Simulation summary

[B2GP-PLYP-D3(BJ)//ωB97X-D3(BJ)] gas-phase dissociative electron attachment e⁻ + GeCpMe3 → GeCpMe2⁻ + CH3 (remark: not checked against measurements): minimum energy thermochemically required for the reaction at 0 K = 1.64 eV
[r²SCAN-D4//ωB97X-D3(BJ)] the gas-phase dissociative ionization e⁻ + TeMe(NiPr2) → TeMe⁺ + NiPr2 + 2 e⁻ (remark: not checked against measurements): minimum energy thermochemically required for the reaction at 0 K = 9.75 eV